Within PBEsol+SOC, YVOSe2 (space group C2/m) is found to have a D(E) averaged from about 0.4 eV below to about 0.4 eV above EF of 0.584 states/eV per atom, a largest on-site spin moment of 1.867 μB and a maximum absolute site-resolved orbital moment m_orb of 0.046 μB.